DFT results

r²SCAN with half a core hole predicts that an O atom (neighbours Ga at 1.90 Å (which has 4 O), Ga at 1.93 Å (4 O), Ga at 1.98 Å (4 O); 3.88 Å from the defect) at an O vacancy (charge +2; the missing O was bonded to 3 Ga; nearest metals Ga at 2.0 Å, Ga at 2.1 Å, Ga at 2.5 Å, In at 3.0 Å and Ga at 3.3 Å) in amorphous InGaO_x (In/Ga = 1/5) (smeared by 1 eV, energy axis anchored to the peak position measured for ZnO) (remark: such values missed their lab check; a learned potential made the glass) has an E_onset (O K-edge, σ = 0.25 Mb) of 532.97 eV, an intensity-weighted mean energy of the O K-edge absorption (528–548 eV) of 538.95 eV, an energy of the 1st of 2 peaks in the oxygen K-edge X-ray absorption spectrum of 535.0 eV and an energy position of oxygen K-edge XANES peak 2 of 2 of 538.9 eV.